{"compound": "the aqueous cleavage of the Si-N bond of Si(NH2)3-NH2 (a cluster model of silicon nitride) by HF", "system": "4 further explicit waters, etchant at 1 mol/L, an alternative to the lowest path found, associative path", "method": "DLPNO-CCSD(T)/CBS//B3LYP-D4 plus ωB97M-V/SMD solvation", "remark": "this method missed its lab check; ωB97M-V's Si-N barriers are far below those from measured etch rates", "Gibbs free energy barrier at 25 °C (largest rise from the reactants or any preceding minimum) [kJ/mol]": 27.3}
{"compound": "F-43m InAs containing 5.6×10²⁰ cm⁻³ of Ca_In defects (3.12% of In sites)", "system": "neutral dopants in a periodic supercell, lattice constants fixed at the undoped r2SCAN+rVV10 values, without SOC", "method": "TASK on r2SCAN geometries", "remark": "not checked against measurements", "rms hole–impurity matrix element times supercell volume at momentum transfer 0.52 Å⁻¹, 0.24 eV from the band edge [eV Å³]": 43}
{"compound": "cubic ordered In₀.₂₅Al₀.₇₅P", "space_group": "P-43m", "system": "nickel-on-indium substitution, chemically ordered alloy", "method": "HSE06", "remark": "this method missed its lab check on levels", "spectral width of the emission at T = 300 K (e⁻ capture, initial q = 0) [eV]": 0.28}
{"compound": "the reaction HfCp2Cl2* + SiH3* → HfCp2Cl* + SiH3Cl* on Si-terminated HfSi(210) (axes b < c < a)", "method": "optB88-vdW//rev-vdW-DF2", "remark": "this method puts whole depositions too far uphill", "reaction energy E_rxn, non-interacting separate adsorbates [eV]": 0.61}
{"compound": "initial complex formed between Pt(OH)Cl(CO)₂ and H₂O in the gas phase before protolytic cleavage to Pt(OH)₂(CO)₂ and HCl", "system": "spin singlet", "method": "PBE0-D3(BJ)//ωB97X-D3(BJ)", "remark": "not checked against measurements", "ΔH_298 with respect to the isolated reactants [kJ/mol]": -30.5}
{"compound": "tetragonal HfSiO₄", "space_group": "I4₁/amd", "system": "silicon-on-hafnium antisite adjacent to a missing oxygen atom, q = -1, point group C1", "method": "PBEsol at r2SCAN's lattice", "average distance between the defect Si atom and 3 neighboring O atoms [Å]": 1.802}
{"compound": "anatase TiO2 with 1 Dy for Ti and 1 interstitial H in 16 formula units", "system": "lowest arrangement found, stress-free, space group Pm, the ideal anatase cell's axes a ≤ b, single domain at 0 K and fixed strain", "method": "PBEsol", "remark": "the same calculation in r2SCAN+rVV10 missed its lab check; functionals disagree on whether it's polar", "average static dielectric constant": 48.6, "ε_a(0)": 61.0, "static relative permittivity along the b axis": 56.0, "static permittivity ε_c": 28.8}
{"compound": "monoclinic HfO₂", "space_group": "P2₁/c", "system": "silicon-on-hafnium substitution adjacent to a lithium interstitial, charge 0, spin 1/2, about C1 symmetry, nucleus: O with 1 Si at 1.64 Å and 2 Hf at 2.10 to 2.18 Å, 1.64 Å from the atom with the most spin", "method": "r2SCAN on HSE06 geometries", "remark": "this charge is never the stable one", "¹⁷O quadrupole coupling constant [MHz]": -2.70, "N↑ − N↓ in the atom's Voronoi cell [electrons]": 0.053}
{"compound": "wurtzite GaN", "space_group": "P63mc", "system": "As on N's site next to Cd on Ga's site, charge 0, spin 1/2, about Cs symmetry, nucleus: Ga with 3 N at 1.92 to 1.94 Å and 1 As at 2.27 Å, 2.27 Å from the atom with the most spin, mean of 2 alike", "method": "r2SCAN on HSE06 geometries", "e²qQ/h for ⁶⁹Ga [MHz]": 12.3, "N↑ − N↓ in the atom's Voronoi cell [electrons]": 0.008}
{"compound": "process HF + SiH₃(NH₂) → SiH₂F(NH₂) + H₂ in the aqueous phase", "system": "1 M undissociated species in pure water, implicit solvent only", "method": "LC-ωPBE-D3(BJ)/SMD//B3LYP-D4", "remark": "checked against only a few measurements; the continuum hydrates HF too weakly", "reaction Gibbs energy Δ_rG at 25 °C [kJ/mol]": -116.5}
{"compound": "the reaction Si2H6* + F* → SiH3SiH2* + HF* on Si-terminated Mo5Si3(110)", "method": "harmonic transition-state theory on optB88-vdW//rev-vdW-DF2", "remark": "the same calculation in rev-vdW-DF2 missed its lab check on barriers; an earlier saddle may be higher; a reactant or product has no intact minimum", "base-10 logarithm of the per-site reverse rate constant in s⁻¹ at 300 °C and unit coverages": 9.0}
{"compound": "the reaction SiH3SiHSiH3* → SiH3SiH* + SiH3* on Sc/Si-terminated ScSi(010) (axes c < a < b)", "method": "rev-vdW-DF2", "remark": "this method missed its lab check", "activation barrier relative to the adsorbed reactant [eV]": 0.30}
{"compound": "cubic ZnTe", "space_group": "F-43m", "system": "interstitial hydrogen at the 30° Shockley partial with an tellurium core, b = (1/6)⟨112⟩, line along ⟨110⟩, gliding on (111), most stable core structure found, 17.3 Å of dislocation line per defect", "method": "r2SCAN", "remark": "not checked against measurements", "charge transition level ε(+1/-1) in the bulk, relative to the VBM [eV]": 0.82}
{"compound": "amorphous oxide of In and Ga in the atomic ratio 3:1", "system": "O atom (bonded to 4 In; to 3 In and 1 Ga without the defect; 3.54 Å from the defect) at interstitial H (charge -1; as a hydroxyl; nearest metals Ga at 2.3 Å, In at 2.4 Å, Ga at 2.6 Å, In at 2.6 Å and In at 3.4 Å)", "method": "HSE06 on r2SCAN geometries", "remark": "such values missed their lab check; a learned potential made the glass; it may ionize in a larger cell; metals trap two of the electrons, and in HSE06 such forms are almost never as stable as charge +1", "nuclear quadrupole coupling constant C_Q of ¹⁷O [MHz]": -2.93}
{"compound": "a-Al₂O₃-coated a-In₃GaZn₂O₈", "system": "Al atom (bonded to 5 O at 1.79 to 1.94 Å; 2.3 Å from the defect's centre; 5.5 Å into the amorphous Al2O3 from the other interface) at an O vacancy (charge 0; 4.2 Å into the amorphous Al2O3 from the interface) in a stack", "method": "PBEsol ΔSCF on HSE06 geometries", "remark": "atoms' shifts narrowly missed their lab check; one small model of the interface; the frozen core made Al's shifts 12% off in test molecules", "Al 2p binding energy shift with respect to the same atom without the defect [eV]": -0.20, "initial-state contribution to the Al 2p core-level shift relative to the same atom without the defect [eV]": -0.08, "final-state (screening) contribution to the Al 2p binding energy shift relative to the same atom in the defect-free structure [eV]": -0.12}
{"compound": "amorphous In-Ga-Zn oxide (In:Ga:Zn = 1:2:1)", "system": "Zn atom (bonded to 4 O; 3.45 Å from the defect) at an O vacancy (charge 0; the missing O was bonded to 2 Ga and 1 Zn; nearest metals Ga at 1.6 Å, Ga at 1.9 Å, Zn at 2.6 Å, Ga at 3.0 Å and Ga at 3.1 Å)", "method": "LAK on r2SCAN geometries", "remark": "such values missed their lab check; a learned potential made the glass", "⁶⁷Zn quadrupolar coupling constant C_Q [MHz]": -37.8}